Calculated properties

PBE+D3(BJ) predicts that InHClF in Pmmm, no. 47 (remark: doubtful: it includes the strain energy of another functional's geometry) has a mixing energy relative to InHF2 and InHCl2 in the P4/mmm structure of 0.808 meV atom⁻¹.